Calculated properties

formula	system	method	remark	O-Ge bond distance [Å]	O-Hf bond distance [Å]	vertical position with respect to the top non-H surface atom prior to adsorption [Å]
SiO2(101) (α-cristobalite, single SiOH: 4.9 nm⁻²)	O atom (in Cl3GeH2HfO3; bonded to Ge and Hf) of the adsorbed product of the step Ge-O-H* + HfCl4 → Ge-O-HfCl3* + HCl (earlier: GeCl4 binds at O-H and loses Cl as HCl, then H2O replaces the grafted group's Cl with OH, releasing HCl (three times)), at a coverage of 0.61/nm²	r²SCAN+rVV10	the product may have lower forms	1.74	1.92	2.2